Simulation summary

gaseous MoO(NH2)⁻, anion of: amidooxomolybdenum
functional: ωB97M-V//ωB97X-D3(BJ)
lowest-energy spin multiplicity: 3

gaseous Rh(NH2)(chd)⁺, cation of: amido(1,3-cyclohexadiene)rhodium
functional: ωB97M-V//ωB97X-D3(BJ)
lowest-energy spin multiplicity: 2

gaseous Ni(CH2CHCH2)Cp
functional: ωB97M-V//PBE0-D3(BJ)
ground-state 2S+1: 1

gaseous [CuMe]2
functional: ωB97M-V//PBE0-D3(BJ)
spin multiplicity 2S+1 of the electronic ground state: 1

gaseous SnMe3⁺, cation of: trimethyltin
functional: ωB97M-V//ωB97X-D3(BJ)
lowest-energy spin multiplicity: 1

gaseous RuI(CO)⁺, cation of: carbonyliodoruthenium
functional: ωB97M-V//ωB97X-D3(BJ)
lowest-energy spin multiplicity: 3

gaseous S(OH)⁺, cation of: hydroxosulfur
functional: ωB97M-V//ωB97X-D3(BJ)
lowest-energy spin multiplicity: 3

gaseous Mo(EtCp)(NO), name: (ethylcyclopentadienyl)(nitrosyl)molybdenum
functional: ωB97M-V//ωB97X-D3(BJ)
remark: a ground state's spin is unsure
lowest-energy spin multiplicity: 3

gaseous Rh(hfac)(CO)2⁺, cation of: dicarbonyl(hexafluoroacetylacetonato)rhodium
functional: ωB97M-V//ωB97X-D3(BJ)
lowest-energy spin multiplicity: 2

gaseous Rh(SiH2Cl)Cl2
functional: ωB97M-V//ωB97X-D3(BJ)
2S+1 (ground state): 3

gaseous Hf(NEtMe)2⁻, anion of: bis(ethylmethylamido)hafnium
functional: ωB97M-V//ωB97X-D3(BJ)
remark: more diffuse functions might bind the anion more
lowest-energy spin multiplicity: 2

gaseous MoF4⁻, anion of: molybdenum tetrafluoride
functional: ωB97M-V//ωB97X-D3(BJ)
lowest-energy spin multiplicity: 4

gaseous Mo(O)H⁺, cation of: hydridooxomolybdenum
functional: ωB97M-V//ωB97X-D3(BJ)
lowest-energy spin multiplicity: 3

gaseous TaF3(NH2)⁺, cation of: amidotrifluorotantalum
functional: ωB97M-V//ωB97X-D3(BJ)
lowest-energy spin multiplicity: 1

gaseous ReCl2, name: rhenium dichloride
functional: ωB97M-V//ωB97X-D3(BJ)
lowest-energy spin multiplicity: 6

gaseous Ta(NtBu)F2⁺, cation of: (tert-butylimido)difluorotantalum
functional: ωB97M-V//ωB97X-D3(BJ)
lowest-energy spin multiplicity: 1

gaseous Bi(OMe)⁻, anion of: methoxobismuth
functional: ωB97M-V//ωB97X-D3(BJ)
lowest-energy spin multiplicity: 2

gaseous RhCl4⁻, anion of: rhodium tetrachloride
functional: ωB97M-V//ωB97X-D3(BJ)
lowest-energy spin multiplicity: 3

gaseous OsF2, name: osmium difluoride
functional: ωB97M-V//ωB97X-D3(BJ)
lowest-energy spin multiplicity: 5

gaseous Mo(C6H6)2
functional: ωB97M-V//PBE0-D3(BJ)
spin multiplicity 2S+1 of the electronic ground state: 1

gaseous PtO⁻, anion of: platinum monoxide
functional: ωB97M-V//ωB97X-D3(BJ)
lowest-energy spin multiplicity: 2

gaseous Mo(OH)2Cl3
functional: ωB97M-V//ωB97X-D3(BJ)
2S+1 (ground state): 2

gaseous Zr(MeCp)(OMe)⁻, anion of: methoxo(methylcyclopentadienyl)zirconium
functional: ωB97M-V//ωB97X-D3(BJ)
remark: a ground state's spin is unsure
lowest-energy spin multiplicity: 2

gaseous CoCl2(py), name: dichloro(pyridine)cobalt
functional: ωB97M-V//ωB97X-D3(BJ)
lowest-energy spin multiplicity: 4